Formula & Space group & Case & Functional & Remark & Isotropic part of the ²⁹Si hyperfine tensor [MHz] & Anisotropic ²⁹Si hyperfine constant b (A∥ = a + 2b) [MHz] \\
\hline
diamond cubic Si & Fd-3m, cubic & Co in an interstitial position paired with substitutional Ge, charge +1, spin 1, about C2v symmetry, nucleus: Si with 4 Si at 2.35 to 2.36 Å, 4.52 Å from the atom with the most spin, mean of 4 alike & HSE06 hybrid DFT & the isotropic part lacks core polarization & -3.74 & -0.51 \\